{"formula": "silicon", "case": "S-Sb pair (S_Si–Sb_Si), charge 0, spin 1/2, about C3v symmetry, nucleus: Si with 4 Si at 2.36 Å, 4.46 Å from the atom with the most spin, mean of 3 alike", "xc": "r2SCAN on HSE06 geometries", "remark": "the cell is far too small for this state; the isotropic part lacks core polarization", "isotropic hyperfine constant a(²⁹Si) [MHz]": -13.4, "anisotropic ²⁹Si hyperfine constant b (A∥ = a + 2b) [MHz]": 0.06}
{"formula": "4H-SiC", "sg": "P63mc", "case": "F on C's site next to Sc on Si's site, 4H polytype, charge +1, spin 1/2, on the hexagonal site of C and the quasi-cubic site of Si, about Cs symmetry, nucleus: Si with 4 C at 1.87 to 1.90 Å, 2.92 Å from the atom with the most spin, mean of 2 alike", "xc": "r2SCAN on HSE06 geometries", "remark": "the isotropic part lacks core polarization", "isotropic hyperfine constant a(²⁹Si) [MHz]": -30.3, "anisotropic ²⁹Si hyperfine constant b (A∥ = a + 2b) [MHz]": -2.21}
{"formula": "beta-silicon nitride", "case": "Tc incorporated on the Si sublattice, charge +2, spin 1/2, about Cs symmetry, nucleus: Si with 4 N at 1.71 to 1.78 Å, 3.02 Å from the atom with the most spin, mean of 2 alike", "xc": "hybrid DFT (HSE06)", "remark": "the isotropic part lacks core polarization", "isotropic hyperfine constant a(²⁹Si) [MHz]": -16.2, "anisotropic ²⁹Si hyperfine constant b (A∥ = a + 2b) [MHz]": -2.08}
{"formula": "zircon (ZrSiO4)", "case": "oxygen–silicon divacancy (V_O–V_Si), charge -3, spin 1/2, about Cs symmetry, nucleus: Si with 4 O at 1.63 to 1.64 Å, 2.93 Å from the atom with the most spin", "xc": "PBEsol on HSE06 geometries", "remark": "the isotropic part lacks core polarization", "isotropic hyperfine constant a(²⁹Si) [MHz]": -42.8, "anisotropic ²⁹Si hyperfine constant b (A∥ = a + 2b) [MHz]": -0.48}